Computed values

Q: What does transition-state theory on rev-vdW-DF2//r2SCAN+rVV10 give for the reaction O-H* + Hf(NMe2)4 → O-Hf(NMe2)3* + HNMe2 (Hf(NMe2)4 = tetrakis(dimethylamido)hafnium) at a full inhibitor layer of 1,2-ethanedithiol (bound by ethanedithiol + OH* → C2H5S2* + H2O; 3.3 per nm²) on non-crystalline HfO2 with 6.7 surface OH groups per square nanometer (1.19 nm² cell, gas at 10 Pa) (remark: not checked against measurements; from a constrained structure, not a true saddle; one patch of a glass that a learned potential made; with estimated vibrations)?
A: The log10[k(250 °C)/s⁻¹] for the adsorbed precursor state reacting is -5.4.